First-principles data

Compound  System  Theory  Remark  Result
amorphous In-Ga-O with In:Ga = 1:5  Ga atom (bonded to 4 O; 2.06 Å from the defect) at an O vacancy holding one H (charge +1; as H on metal; the missing O was bonded to 1 In and 2 Ga; nearest metals Ga at 1.9 Å, Ga at 2.1 Å, In at 2.2 Å, Ga at 3.6 Å and Ga at 3.6 Å)  LAK on r2SCAN geometries  such values missed their lab check; a learned potential made the glass; the sign means little, as η is near 1  quadrupole coupling C_Q of ⁷¹Ga -23.3 MHz
amorphous Ga$_{2}$O$_{3}$ (a-Ga$_{2}$O$_{3}$)  Ga atom (bonded to 6 O; 3.82 Å from the defect) at an O vacancy holding two H (charge +2; as one H on metal and a hydroxyl; the missing O was bonded to 3 Ga; nearest metals Ga at 1.8 Å, Ga at 1.8 Å, Ga at 2.3 Å, Ga at 2.9 Å and Ga at 3.3 Å)  HSE06 on r2SCAN geometries  such values missed their lab check; a learned potential made the glass; the sign means little, as η is near 1  quadrupole coupling C_Q of ⁷¹Ga -13.1 MHz
amorphous In-Ga oxide (In:Ga = 1:2)  Ga atom (neighbours O at 1.86, 1.88 and 1.94 Å; H at 1.54 Å; nearest metal Ga at 3.12 Å; 1.54 Å from the defect) at interstitial H (charge -1; as H on metal; nearest metals Ga at 1.5 Å, Ga at 2.5 Å, Ga at 3.0 Å, Ga at 3.1 Å and Ga at 3.3 Å)  HSE06 on r2SCAN geometries  such values missed their lab check; a learned potential made the glass; usually not the lowest form at this charge  quadrupole coupling C_Q of ⁷¹Ga -33.1 MHz; field-gradient asymmetry η 0.82
amorphous Ga-Zn-O with Ga:Zn = 5:1  Ga atom (bonded to 5 O at 1.86 to 2.06 Å), defect-free, melt-quenched sample 5  LAK on r2SCAN geometries  such values missed their lab check; a learned potential made the glass  quadrupole coupling C_Q of ⁷¹Ga -8.2 MHz